Task: estimate the HSE06 result for the vacancy neighboring substitutional Al (VSi–AlSi) in Si (charge 0, spin 1/2, about C2h symmetry, nucleus: Si with 4 Si at 2.35 to 2.36 Å, 3.96 Å from the atom with the most spin, mean of 4 alike) (remark: sensitive to the k-mesh; the isotropic part lacks core polarization).
Answer: isotropic part of the ²⁹Si hyperfine tensor -8.11 MHz and axial component b of the ²⁹Si hyperfine tensor (A∥ = a + 2b) -3.01 MHz